DFT results

| Crystal | Space group | System | Method | Remark | Surface formation energy [J m-2] |
|---|---|---|---|---|---|
| SrGaSb (110) | #62 | 8.3 Å slab | AM05 | doubtful: it includes the strain energy of another functional's geometry | 0.59 |
| PdAu2Sn2Sb2 (110) | #12 | 11.8 Å slab | DFT-PBEsol | - | 0.74 |
| TaCo | Cmcm | (010) surface, 12.4 Å film | r2SCAN+rVV10 | - | 3.31 |
| MoRh4Pt4 | I4/mmm | (100) surface, 4.1 Å film | DFT-HSE06 | doubtful: it includes the strain energy of another functional's geometry | 2.44 |
| Ti2V2W3 (10-11) | #166 | 3.7 Å slab | DFT-HSE06 | doubtful: it includes the strain energy of another functional's geometry | 2.90 |
| Sc6Se2S3 (010) | #12 | 16.4 Å slab | DFT-HSE06 | doubtful: it includes the strain energy of another functional's geometry | 0.98 |
| PdGaF6 | P-1 | (010) surface, 11.2 Å film | DFT-HSE06 | doubtful: it includes the strain energy of another functional's geometry | 0.17 |
| Ta2Ru | I4/mmm | (001) surface, 19.3 Å film | r2SCAN+SOC | - | 3.87 |